Computed values

At the LAK on r2SCAN geometries level, an O atom (of a hydroxyl; neighbours Zn at 1.94 Å (which has 4 O), Zn at 2.11 Å (4 O), In at 2.30 Å (6 O); H at 0.975 Å; 0.98 Å from the defect) at interstitial H (charge +1; as a hydroxyl; nearest metals Zn at 2.3 Å, Zn at 2.5 Å, Zn at 2.5 Å, In at 2.6 Å and In at 2.7 Å) in amorphous In-Ga-Zn oxide (In:Ga:Zn = 3:1:2) (remark: such values missed their lab check; a learned potential made the glass) shows a quadrupole coupling C_Q of ¹⁷O of -5.73 MHz and a field-gradient asymmetry η of 0.45.
At the LDA on r2SCAN geometries level, the antiphase domain boundary on (110) in indium monophosphide (space group F-43m) (offset in-plane from the ideal structure, fixed normal stress giving 3% elongation along the normal, incl. work against it) (remark: not checked against measurements) shows a fault energy of 380 mJ/m².
At the r2SCAN on HSE06 geometries level, the (C_Si–v_Si) defect complex in zinc-blende SiGe (an ordered alloy, charge +1, spin 1/2, about Cs symmetry, nucleus: Ge with 1 C at 2.08 Å and 3 Si at 2.44 Å, 3.41 Å from the atom with the most spin) (remark: sensitive to the k-mesh; the isotropic part lacks core polarization) shows an isotropic ⁷³Ge hyperfine coupling a of -9.33 MHz and an axial ⁷³Ge hyperfine coupling b (A∥ = a + 2b) of -1.43 MHz.
According to scalar-relativistic MP2, the Na–Se pair (neutral atoms, isolated) (pair energy minus the sum of the isolated-atom energies, lowest state found) (remark: not checked against measurements) has an interaction energy (0.2 Å apart) of 7181.3 eV, an interaction energy (0.25 Å apart) of 4546.1 eV, an interaction energy (0.3 Å apart) of 2980.1 eV, an interaction energy (0.35 Å apart) of 2022.5 eV, an interaction energy (0.4 Å apart) of 1417.1 eV and an interaction energy (0.45 Å apart) of 1024.8 eV.
At the r2SCAN-D4//ωB97X-D3(BJ) level, gaseous VO2F (name: fluorodioxovanadium) (remark: not checked against measurements) shows a vertical electron affinity of 2.34 eV and an adiabatic electron affinity of 2.68 eV.
At the harmonic transition-state theory on RPBE//rev-vdW-DF2 level, O2* dissociation to 2 O* on Cp/Ru(0001) at 1.3 Cp/nm² (1.59 nm² surface supercell) shows a log10 of the backward rate constant in s⁻¹ (300 °C, per site at unit coverages) of -16.5.
According to ωB97X-D3(BJ), the gas-phase silylation Pt(MeCp)(CH3)3 + Si2H6 → Pt(MeCp)(SiH3)(CH3)2 + SiH3CH3 has a Pt-Si distance (new bond in the first product) of 2.28 Å, a Pt-Si Mayer bond order (new bond in the first product) of 0.97, a Hirshfeld charge on the Pt in the first product of 0.40 e, a Si-C distance (new bond in the second product) of 1.87 Å, a Si-C Mayer bond order (new bond in the second product) of 1.10 and a Hirshfeld charge on the Si in the second product of 0.31 e.
According to a collision-limit estimate on CCSD(T)//PBE0-D3(BJ), the gas-phase reaction Ti(OH)3 → Ti(OH)2 + OH (remark: not checked against measurements) has a log10 of an upper bound on the high-pressure rate constant in s⁻¹ (200 °C) of -38.6, a log10 of an upper bound on the high-pressure rate constant in s⁻¹ (300 °C) of -29.0 and a log10 of an upper bound on the high-pressure rate constant in s⁻¹ (400 °C) of -22.2.